| Compound | Symmetry | Case | Functional | Remark | Result |
|---|---|---|---|---|---|
| Ta2VC3(001) surface | Immm | 4.7 Å film | PBE | - | electronic DOS in a window of about ±0.2 eV centered on the Fermi energy 0.754 states/eV per atom |
| TiNbN2(11-20) surface | P-6m2 | 4.4 Å film | PBE | - | electronic DOS in a window of about ±0.2 eV centered on the Fermi energy 0.774 states/eV per atom |
| TiAg3 | Pm-3m | (111) surface, 7.1 Å film | LDA (VWN) | - | electronic DOS in a window of about ±0.2 eV centered on the Fermi energy 1.402 states/eV per atom; spin polarisation near the Fermi level 52.28 %; largest local spin magnetic moment μ_spin 1.201 μB |
| IrPtGeSi(010) surface | Pmc21 | 6.1 Å film | PBEsol | - | electronic DOS in a window of about ±0.2 eV centered on the Fermi energy 0.311 states/eV per atom |
| RuIr(100) surface | C2/m | 8.8 Å film | revPBE | - | electronic DOS in a window of about ±0.2 eV centered on the Fermi energy 1.214 states/eV per atom |
| MnCoP(010) surface | Pnma | 3.4 Å film | r²SCAN | - | electronic DOS in a window of about ±0.2 eV centered on the Fermi energy 0.725 states/eV per atom; spin polarisation near the Fermi level -20.30 %; largest local spin magnetic moment μ_spin 3.364 μB |
| alpha-Ti | P63/mmc | (0001) surface, 18.6 Å film | r²SCAN | - | electronic DOS in a window of about ±0.2 eV centered on the Fermi energy 1.252 states/eV per atom |
| PtGa | - | film with its surfaces parallel to the (110) planes, about 10 Å thick, with Ge for the outermost Ga | LDA | - | electronic DOS in a window of about ±0.2 eV centered on the Fermi energy 0.392 states/eV per atom |
| face-centered cubic Ir(001) surface | - | 3.8 Å film | PBEsol | - | electronic DOS in a window of about ±0.2 eV centered on the Fermi energy 1.805 states/eV per atom |
| ordered NiGe0.5Si0.5(010) surface | P21/m | 8.4 Å film | LDA | - | electronic DOS in a window of about ±0.2 eV centered on the Fermi energy 0.446 states/eV per atom |
| TiNiAl2 | I4/mmm | - | r²SCAN | - | electronic DOS in a window of about ±0.2 eV centered on the Fermi energy 0.637 states/eV per atom; avg. Fermi velocity vF 3.211 10⁵ m/s; spin polarisation near the Fermi level 48.15 %; largest local spin magnetic moment μ_spin 1.198 μB |
| hcp In(0001) surface | - | 13.2 Å film | LDA | - | electronic DOS in a window of about ±0.2 eV centered on the Fermi energy 0.487 states/eV per atom |
| MnP-type WP | Pnma | (100) surface, 8.6 Å film | PBE | - | electronic DOS in a window of about ±0.2 eV centered on the Fermi energy 0.560 states/eV per atom |
| HfPtSi2 | Pmn21 | (100) surface, 8.2 Å film | revPBE | - | electronic DOS in a window of about ±0.2 eV centered on the Fermi energy 0.376 states/eV per atom |
| PtNiZn2 | - | film with its surfaces parallel to the (110) planes, about 9 Å thick ({101} on the underlying tetragonal axes), with Cu for the outermost Ni | PBEsol | - | electronic DOS in a window of about ±0.2 eV centered on the Fermi energy 0.308 states/eV per atom |
| CoGa | - | film with its surfaces parallel to the (110) planes, about 12 Å thick, with Al for the outermost Ga | PBE | - | electronic DOS in a window of about ±0.2 eV centered on the Fermi energy 0.606 states/eV per atom |
| WMoC(100) surface | I-4m2 | 6.5 Å film | r²SCAN | - | electronic DOS in a window of about ±0.2 eV centered on the Fermi energy 0.536 states/eV per atom |
| PtAu | P-6m2 | (11-20) surface, 8.3 Å film | PBE | - | electronic DOS in a window of about ±0.2 eV centered on the Fermi energy 0.767 states/eV per atom |
| ordered Zr0.5Ti0.5Si(010) surface | Pmn21 | 20.1 Å film | PBEsol | - | electronic DOS in a window of about ±0.2 eV centered on the Fermi energy 0.478 states/eV per atom |
| WPb2 | P6222 | - | PBEsol | - | electronic DOS in a window of about ±0.2 eV centered on the Fermi energy 0.693 states/eV per atom |
| Mo2CoS4(100) surface | C2/m | 11.3 Å film | r²SCAN | - | electronic DOS in a window of about ±0.2 eV centered on the Fermi energy 0.518 states/eV per atom |
| Na2CuO2(010) surface | Immm | 9.1 Å film | PBE | doubtful | electronic DOS in a window of about ±0.2 eV centered on the Fermi energy 0.191 states/eV per atom; spin polarisation near the Fermi level 31.57 %; largest local spin magnetic moment μ_spin 0.498 μB |
| Fe3Ni | Fm-3m | - | PBE | - | electronic DOS in a window of about ±0.2 eV centered on the Fermi energy 1.163 states/eV per atom; avg. Fermi velocity vF 2.147 10⁵ m/s; spin polarisation near the Fermi level -62.16 %; largest local spin magnetic moment μ_spin 2.681 μB |
| NbSi2C3(11-20) surface | P3m1 | 4.7 Å film | PBEsol | - | electronic DOS in a window of about ±0.2 eV centered on the Fermi energy 0.236 states/eV per atom |